Calculated properties

non-crystalline Ga-Zn oxide of metal composition Ga:Zn = 2:1, Zn atom (bonded to 4 O; 2.63 Å from the defect) at an O vacancy with one H 3.5 Å away (charge -1; as H on metal; the missing O was bonded to 2 Ga and 1 Zn; the metals nearest to the vacant site are Ga at 1.3 Å, Ga at 1.8 Å, Zn at 2.1 Å, Ga at 3.2 Å and Ga at 3.5 Å)
functional: LAK on r2SCAN geometries
remark: such values missed their lab check; a learned potential made the glass; metals trap two of the electrons
zinc-67 quadrupolar coupling C_Q: 28.9 MHz

amorphous In-Ga-Zn-O (In:Ga:Zn = 2:1:3), Zn atom (bonded to 4 O; 3.61 Å from the defect) at an O vacancy (charge +2; the missing O was bonded to 2 Ga and 2 Zn; nearest metals Ga at 1.9 Å, Zn at 2.4 Å, Ga at 2.4 Å, Zn at 2.5 Å and Zn at 3.6 Å)
functional: HSE06 on r2SCAN geometries
remark: such values missed their lab check; a learned potential made the glass; includes a lasting rearrangement of the glass
zinc-67 quadrupolar coupling C_Q: 29.4 MHz